Simulation summary

At the transition-state theory on HSE06-D3(BJ)//r²SCAN+rVV10 level, the reaction O-H* + Sn(dmamp)2 → O-Sn(dmamp)* + Hdmamp (first ligand exchange; dmamp = 1-dimethylamino-2-methyl-2-propoxo) on hydroxylated rutile SnO2(110) with 4.7 terminal OH and 4.7 μ-OH per nm² (surface cell area 1.29 nm²) (remark: r2SCAN+rVV10 missed its lab check on barriers; a lower path may exist; crowded by its periodic images; its electronic state is in doubt; sensitive to the slab's thickness) shows a log10 of the rate constant of crossing the barrier in s⁻¹ (from the adsorbed state, 100 °C) of 5.2, a log10 of the rate constant of crossing the barrier in s⁻¹ (from the adsorbed state, 200 °C) of 6.8, a log10 of the rate constant of crossing the barrier in s⁻¹ (from the adsorbed state, 300 °C) of 7.9 and a log10 of the rate constant of crossing the barrier in s⁻¹ (from the adsorbed state, 400 °C) of 8.7.
According to transition-state theory on HSE06-D3(BJ)//r²SCAN+rVV10, the ligand transfer F* + Htfac → tfac* + HF (tfac = trifluoroacetylacetonate), which hands tfac to a top Zn atom (originally bonded to 4 F and 1 O) on fluorinated wurtzite ZnO(10-10), with 11.9 F per nm² (1.34 nm² cell) (remark: r2SCAN+rVV10 missed its lab check on barriers; a higher saddle may lie on the way; the barrier may be largely the molecule's release from another site; the surface is metastable, as it has a lower form) has a log10 of the rate constant of crossing the barrier in s⁻¹ (from the adsorbed state, 150 °C) of 7.0, a log10 of the rate constant of crossing the barrier in s⁻¹ (from the adsorbed state, 250 °C) of 7.9 and a log10 of the rate constant of crossing the barrier in s⁻¹ (from the adsorbed state, 350 °C) of 8.6.
At the transition-state theory on r²SCAN+rVV10 level, the reaction Ga(CH3)2* + H* → GaCH3* + CH4(g) (elimination from an adsorbed fragment; the group's CH3 leaves with the other site's H) at neighbouring atoms of two dimers in one row (Ge-Ga(CH3)2 and Ge-H) on otherwise passivated Si(001)-(2×1):H surface (2.36 nm² surface cell) (remark: not checked against measurements) shows a log10 of the rate constant of crossing the barrier in s⁻¹ (400 °C) of 0.9, a log10 of the rate constant of crossing the barrier in s⁻¹ (600 °C) of 3.6, a log10 of the rate constant of crossing the barrier in s⁻¹ (800 °C) of 5.2 and a log10 of the rate constant of crossing the barrier in s⁻¹ (1000 °C) of 6.4.
At the transition-state theory on HSE06-D3(BJ)//r²SCAN+rVV10 level, the reaction SiH2Cl2 → SiH2Cl* + Cl* (dissociative adsorption) on clean anatase TiO2(101) (1.16 nm² surface cell) (remark: r2SCAN+rVV10 missed its lab check on barriers; other bonds change too) shows a log10 of the rate constant of crossing the barrier in s⁻¹ (from the adsorbed state, 100 °C) of 8.8, a log10 of the rate constant of crossing the barrier in s⁻¹ (from the adsorbed state, 200 °C) of 9.6, a log10 of the rate constant of crossing the barrier in s⁻¹ (from the adsorbed state, 300 °C) of 10.1 and a log10 of the rate constant of crossing the barrier in s⁻¹ (from the adsorbed state, 400 °C) of 10.4.
According to transition-state theory on r²SCAN+rVV10, the reaction Zn-O-H* + GaMe3 → Zn-O-GaMe2* + CH4 (next cycle's ligand exchange; following O-H* + ZnMe2 → O-ZnMe* + CH4 and then O-ZnMe* + H2O → O-Zn(OH)* + CH4; the grafted Zn is bonded to one O and one OH of the surface) on (101) surface of α-cristobalite SiO2 with 4.9 Q³ silanols per nm² (1.63 nm² surface cell) (remark: this method missed its lab check on barriers; a higher saddle may lie on the way; a lower path may exist) has a log10 of the rate constant of crossing the barrier in s⁻¹ (from the adsorbed state, 400 °C) of 4.8.
According to transition-state theory on r²SCAN+rVV10, the reaction Bi (adatom) + As (top layer) → Bi (top layer) + As (adatom) (an adatom's exchange into the top layer) on clean (110) face of InAs (surface cell area 1.57 nm²) (remark: not checked against measurements) has a log10 of the rate constant of crossing the barrier in s⁻¹ (400 °C) of 6.1, a log10 of the rate constant of crossing the barrier in s⁻¹ (550 °C) of 7.3 and a log10 of the rate constant of crossing the barrier in s⁻¹ (700 °C) of 8.1.
At the transition-state theory on r²SCAN+rVV10 level, the etch step (*Ge)2GeBr2 → the surface without it + GeBr2(g) (GeBr2 leaving; once the site has reacted with 1 Br2) on Br-terminated Ge(100)-(2×1) (one Br per dimer atom) (1.28 nm² supercell) (remark: this method missed its lab check on barriers; a lower path may exist; includes the strain of a crowded layer; one ligand starts as a bridge to another atom; other bonds change too) shows a log10 of the rate constant of crossing the barrier in s⁻¹ (25 °C) of 1.7, a log10 of the rate constant of crossing the barrier in s⁻¹ (250 °C) of 6.5 and a log10 of the rate constant of crossing the barrier in s⁻¹ (600 °C) of 9.1.
At the transition-state theory on rev-vdW-DF2//r²SCAN+rVV10 level, the reaction HCl(g) → Cl* + H* (dissociative adsorption; Cl goes to the In adatom and H to the In rest atom) at an adatom and the nearest rest atom (bare In and bare In) on clean InN(0001)-2×2 with In adatoms (1.30 nm² cell) (remark: r2SCAN+rVV10 missed its lab check on barriers; a barrierless path may exist; the path was followed in a higher electronic state; the surface has already gained unpaired spins) shows a log10 of the rate constant of crossing the barrier in s⁻¹ (from the adsorbed state, 400 °C) of 11.1 and a log10 of the rate constant of crossing the barrier in s⁻¹ (from the adsorbed state, 550 °C) of 11.2.
According to transition-state theory on ωB97M-V//r²SCAN+rVV10, the reaction O-GaEt2* + H2O2 → O-GaEt(OEt)* + H2O (oxidant's insertion; following O-H* + GaEt3 → O-GaEt2* + C2H6; the grafted Ga is bonded to one O and one OH of the surface) on hydroxylated β-Ga2O3(010), with 5.8 terminal OH and 5.8 bridging OH per nm² (1.37 nm² cell) (remark: not checked against measurements; a higher saddle may lie on the way; a lower path may exist; a structure isn't fully relaxed; the barrier may be largely the molecule's release from another site) has a log10 of the rate constant of crossing the barrier in s⁻¹ (from the adsorbed state, 400 °C) of -1.7.
According to transition-state theory on HSE06-D3(BJ)//r²SCAN+rVV10 with a ωB97M-V cluster correction, the reaction N-SiH2(NMe2)* + NH3 → N-SiH2(NH2)* + HNMe2 (co-reactant's ligand exchange; following N-H* + SiH2(NMe2)2 → N-SiH2(NMe2)* + HNMe2; the grafted Si is bonded to one NH of the surface) on β-Si3N4(0001) (NH2: 6.0/nm², NH: 6.0/nm²) (1.50 nm² surface cell) (remark: r2SCAN+rVV10 missed its lab check on barriers) has a log10 of the rate constant of crossing the barrier in s⁻¹ (from the adsorbed state, 300 °C) of -3.1 and a log10 of the rate constant of crossing the barrier in s⁻¹ (from the adsorbed state, 400 °C) of -1.2.
According to transition-state theory on r²SCAN+rVV10, the reaction OH* → O* + H* (ligand's decomposition on a metal; following H2O → OH* + H) on bare Cu(111) (0.88 nm² cell) (remark: not checked against measurements) has a log10 of the rate constant of crossing the barrier in s⁻¹ (100 °C) of -7.5, a log10 of the rate constant of crossing the barrier in s⁻¹ (200 °C) of -3.2, a log10 of the rate constant of crossing the barrier in s⁻¹ (300 °C) of -0.4 and a log10 of the rate constant of crossing the barrier in s⁻¹ (400 °C) of 1.6.
At the transition-state theory on rev-vdW-DF2//r²SCAN+rVV10 level, the reaction O-H* + In(EtCp) → O-In* + EtCpH (first ligand exchange) on hydroxylated bixbyite In2O3(111) (3.4 bridging OH nm⁻²) (surface cell area 1.78 nm²) (remark: r2SCAN+rVV10 missed its lab check on barriers; a higher saddle may lie on the way; the products lie above the transition state) shows a log10 of the rate constant of crossing the barrier in s⁻¹ (from the adsorbed state, 100 °C) of -6.2, a log10 of the rate constant of crossing the barrier in s⁻¹ (from the adsorbed state, 200 °C) of -2.1, a log10 of the rate constant of crossing the barrier in s⁻¹ (from the adsorbed state, 300 °C) of 0.5 and a log10 of the rate constant of crossing the barrier in s⁻¹ (from the adsorbed state, 400 °C) of 2.4.